{"compound": "BaSrCrMoO6", "space_group": "F-43m", "method": "r²SCAN", "largest local moment [μ_B]": 2.23, "μ_0M [T]": 0.19, "spin polarization ratio at the Fermi energy (absolute value) [%]": 100, "energy of the lowest non-ferromagnetic order relative to the ferromagnetic state [meV per magnetic atom]": 136}
{"compound": "ScH3", "space_group": "R-3c", "method": "G0W0@r2SCAN", "calculated spin-orbit-corrected G0W0 minimum direct gap [eV]": 2.97, "calculated E_g,dir − E_g (G0W0+SOC) [eV]": 0.00}